First-principles data

gaseous NiCl2(AsH3)⁻, doublet, anion of: (arsine)dichloronickel by ωB97X-D3(BJ) => Hirshfeld charge on Ni -0.09 e, least positive Hirshfeld partial charge among the chlorine atoms -0.49 e, maximum Cl partial atomic charge (Hirshfeld) -0.48 e, Hirshfeld charge on the arsine ligand 0.06 e, unpaired spin population on nickel from Hirshfeld analysis 0.91, Hirshfeld spin population on each Cl atom 0.03
gaseous NiCl2(thf)⁺, doublet, in loosely held pieces, cation of: dichloro(tetrahydrofuran)nickel by ωB97X-D3(BJ) (remark: DFT may falsely share the charge between the ion's pieces) => Hirshfeld charge on Ni 0.20 e, least positive Hirshfeld partial charge among the chlorine atoms -0.20 e, maximum Cl partial atomic charge (Hirshfeld) 0.12 e, unpaired spin population on nickel from Hirshfeld analysis 1.00, Hirshfeld spin population on each Cl atom 0.00
gaseous NiMe2⁺, doublet, cation of: dimethylnickel by ωB97X-D3(BJ) => Hirshfeld charge on Ni 0.66 e, sum of Hirshfeld atomic charges within each CH3 ligand 0.17 e, unpaired spin population on nickel from Hirshfeld analysis 1.07, Hirshfeld spin population on each methyl ligand -0.04
gaseous Ni(N2)⁻, doublet, in loosely held pieces, anion of: (dinitrogen)nickel by ωB97X-D3(BJ) => Hirshfeld charge on Ni -0.95 e, unpaired spin population on nickel from Hirshfeld analysis 1.00